Computed values

gas-phase ion-pair formation e⁻ + InH3(py) → InH3⁻ + pyridine⁺ + e⁻, py: pyridine
functional: B2GP-PLYP-D3(BJ)//ωB97X-D3(BJ)
remark: not checked against measurements
minimum energy thermochemically required for the reaction at 0 K: 9.53 eV